| Crystal | Space group | Case | Functional | Remark | Result |
|---|---|---|---|---|---|
| clean InSb (110) facet | - | reaction Si2H6(g) → SiH3* + SiH3* (dissociative adsorption; SiH3 goes to the In atom and SiH3 to the Sb atom) at two bonded surface atoms (bare In and bare Sb), 1.80 nm² cell | transition-state theory on HSE06-D3(BJ)//r2SCAN+rVV10 | r2SCAN+rVV10 missed its lab check on barriers | log10 of the rate of crossing the barrier in s⁻¹ (from the gas at 1 Torr, per free site, 300 °C) -6.0; log10 of the rate of crossing the barrier in s⁻¹ (from the gas at 1 Torr, per free site, 400 °C) -4.7; log10 of the rate of crossing the barrier in s⁻¹ (from the gas at 1 Torr, per free site, 500 °C) -3.8; log10 of the rate constant of crossing the barrier in s⁻¹ (from the adsorbed state, 300 °C) -1.6; log10 of the rate constant of crossing the barrier in s⁻¹ (from the adsorbed state, 400 °C) 0.5; log10 of the rate constant of crossing the barrier in s⁻¹ (from the adsorbed state, 500 °C) 2.1 |
| rearranged form of fluorinated α-Al2O3(1-102), with terminal F and bridging F, after adsorbing 1.6 HF per nm² | - | 1.22 nm² cell | RPBE//r2SCAN+rVV10 | a rebuilt layer, which a real surface needn't reach | shift of the vacuum level from the unmodified surface (against the potential deep in the slab) 0.67 eV |
| adsorbate-free Ir(111) surface | - | ordered monolayer of the alkyne C12H5F17 (R-C≡CH → RCC* + ½ H2, R = 1H,1H,2H,2H-perfluorodecyl) | rev-vdW-DF2 | not checked against measurements; a thicker slab probably binds a little more strongly; a small difference, which magnifies errors | reaction energy per added molecule (on going from 2.24 to 2.62 per nm², negative if favourable) -3.1 eV; reaction energy per added molecule (on going from 2.62 to 3.14 per nm², negative if favourable) -2.3 eV |
| amorphous Si2N2O whose surface holds 1.7 NH2, 3.4 OH and 3.4 NH per nm², following adsorption of 6.8 HCl per nm² | - | reaction HCl(g) → HCl(surface, split or whole), 1.18 nm² cell | HSE06//r2SCAN+rVV10 | not checked against measurements; a rebuilt layer, which a real surface needn't reach; its edge-sharing tetrahedra may be unusually reactive; one patch of a glass that a learned potential made; the starting surface has a lower form | mean reaction energy (from zero up to this coverage) -0.89 eV; mean reaction energy (from 5.1 per nm² up to this coverage) -0.52 eV |
| α-cristobalite SiO2(101) at a hydroxyl coverage of 4.9 nm⁻² (one OH per silanol Si) | - | reaction O-SiH2I* + N2O → O-SiHI(OH)* + N2 (oxidant's insertion; following O-H* + SiH2I2 → O-SiH2I* + HI; the grafted Si is bonded to one O of the surface), 1.63 nm² cell | r2SCAN+rVV10 | charges from the smooth valence density | Bader charge of the reacting Si atom at the transition state 2.76 e; Bader charge of the reacting H atom at the transition state -0.40 e; Bader charge of the reacting N atom at the transition state 0.07 e; Bader charge of the reacting O atom at the transition state -0.63 e |
| otherwise bare amorphous HfO2 slab carrying 15.1 adsorbed HF per nm² | - | reaction HF(g) → HF(surface, split or whole), 1.20 nm² cell | RPBE//r2SCAN+rVV10 | not checked against measurements; a rebuilt layer, which a real surface needn't reach; one patch of a glass that a learned potential made | mean reaction energy (from 10.0 per nm² up to this coverage) -0.51 eV |
| SiH3CH3* dissociating to SiH2CH3* + H* on Ni/Si-terminated NiSi(111) at 1.3 iPr-amd/nm² | - | 1.54 nm² cell, iPr-amd: N,N'-diisopropylacetamidinate | RPBE//rev-vdW-DF2 | an adsorbed state may be short-lived; only an estimate, as no saddle converged; the reactant is unbound in this method, so this means little | activation barrier from the adsorbed reactant 0.80 eV |
| hafnium adatom on silver (100) | - | - | transition-state theory on r2SCAN+rVV10 | this method missed its lab check on barriers; the prefactor is assumed, and may be tenfold off | rate per path of exchange with a surface atom (25 °C) 1.5e+06 s⁻¹; rate per path of exchange with a surface atom (100 °C) 2.5e+07 s⁻¹; rate per path of exchange with a surface atom (250 °C) 6.4e+08 s⁻¹; rate per path of exchange with a surface atom (400 °C) 3.9e+09 s⁻¹ |
| breaking of the Cd-Te bond in a cluster model of CdTe, Cd(OH)(H2O)2-TeH, on reaction with HBr in the aqueous phase | - | 3 further explicit waters, etchant at 1 mol/L, its parts already together, a path on which the metal first binds the new group | PBE0-D3(BJ)/SMD//B3LYP-D4 | this method missed its lab check; the metal has fewer neighbors than in many solids, so may react far more easily than its film; the metal may hold too few waters; ωB97M-V's barriers on metals are below measured ones | Gibbs energy barrier at 25 °C (largest rise from the reactants or any minimum reached first) 61.1 kJ/mol; log10 of the Eyring rate per bond in s⁻¹ (25 °C, 1 mol/L of preassociated etchant) 2.1 |
| cobalt metal | No. 225 | in shear on (111) along [11-2], other stresses relaxed | PBEsol | past the first instability in PBEsol | distance between the Co-Co neighbours that the load stretches most (at 10.5% shear strain) 2.565 Å; distance between the Co-Co neighbours that the load stretches most (at 12.2% shear strain) 2.584 Å; distance between the Co-Co neighbours that the load stretches most (at 14% shear strain) 2.603 Å; distance between the Co-Co neighbours that the load stretches most (at 15.7% shear strain) 2.622 Å; distance between the Co-Co neighbours that the load stretches most (at 17.5% shear strain) 2.643 Å; distance between the Co-Co neighbours that the load stretches most (at 21% shear strain) 2.684 Å |
| bare molybdenum (110) substrate | - | band of the symmetric C-H stretch of CH3 bonded to C (one mode per cell) at the reacting site after the step ZnEt2 → ZnEt* + Et*, 1.1 nm² cell | r2SCAN+rVV10 | such values missed their lab check in r2SCAN+rVV10; the product may have lower forms | harmonic wavenumber 2964 cm-1; anharmonic wavenumber (Morse estimate) 2833 cm-1; harmonic wavenumber with D in place of H 2131 cm-1 |
| tetragonal PbTiO3 | P4mm | Er on Pb's site, with the pure elements as reservoirs | HSE06 | the guest's 4f shell is frozen; not checked against measurements | formation energy with Fermi level in mid gap -6.11 eV; most stable charge with Fermi level in mid gap 1 e; formation energy with Fermi level at valence band top (charge +1) -7.67 eV; formation energy with Fermi level at valence band top (charge 0) -4.81 eV |